Calculated properties

S segregant at the Σ11 (113)[1-10] STGB in fcc Ag, substitutional at the most compressed Ag site, one solute per 0.70 nm²
functional: r2SCAN meta-GGA
remark: this method missed its lab check
segregation energy relative to a substitutional site in bulk Ag (negative = favorable segregation): 0.10 eV